Formula; Space group; Method; Volume [Å³/atom]
yttrium aluminum germanide (YAl3Ge3); R-3, no. 148; r2SCAN; 21.9